{"compound": "Sr3CuAu2(102) surface", "space_group": "Pnma, no. 62", "method": "r2SCAN+rVV10", "electron work function [eV]": 2.8}